DFT results

1. SrPdAs (P63/mmc), (0001) surface, ending in half a plane of Sr over PdAs: r²SCAN Δz of surface Sr (positive away from the slab center) -0.44 Å
2. tetragonal BiOS (I4/mmm), (103) facet, top layer O, then S, from the bulk band edges: HSE06 ionization energy 5.41 eV
3. rhodium(III) oxide(II), point defect Cu_i: r2SCAN with HSE06 band edges number of unpaired electrons (q = +3) 2
4. rhombohedral Ir3Se8 (R-3), dilute-limit Sn incorporation: r²SCAN (remark: it replaces Se) solution energy at the solubility limit 0.11 eV, solute relaxation volume 7.0 Å³ per solute atom
5. rhombohedral Hf3Co8Cu (R3m), neutral point defect V_Cu, at the Cu-rich extreme: r²SCAN ΔE_f 1.75 eV
6. hexagonal BaCaAs2 (P-6m2), (10-11) facet, top layer a half layer of As, then Ba, from the bulk band edges: HSE06 ionization energy 3.73 eV
7. ZrGe0.25Si0.75 (Pnma), random mixed crystal: r²SCAN formation energy from the elements -0.95 eV/atom
8. tetragonal Ti2Ga3 (P4/m), (100) facet, top layer a half layer of Ga, then Ga and Ti: r²SCAN direction-averaged surface stress (tensile positive) 2.4 N/m